Calculated properties

At the r2SCAN+rVV10 level, the tetragonal P42/nmc phase of Hf₀.₅Zr₀.₅O₂ with P substituting on 12.5% of the cation sublattice, charge-balanced by vacancies on 3.12% of the cation sites (no applied stress, one SQS realization with cell contents Zr₁₄Hf₁₃P₄O₆₄) (remark: the tetragonal cell is distorted, and is tetragonal only on average) shows a Q_Bader(P), mean of 3.87 e, a Q_Bader(Hf), mean of 2.73 e, a Q_Bader(Zr), mean of 2.69 e and a Q_Bader(O), mean of -1.39 e. According to r2SCAN+rVV10, P:HfO₂, monoclinic P21/c, with P on 12.5% and compensating vacancies on 3.12% of the cation sites (no applied stress, one SQS realization with cell contents Hf₂₇P₄O₆₄) has a Q_Bader(P), mean of 3.88 e, a Q_Bader(Hf), mean of 2.72 e and a Q_Bader(O), mean of -1.39 e.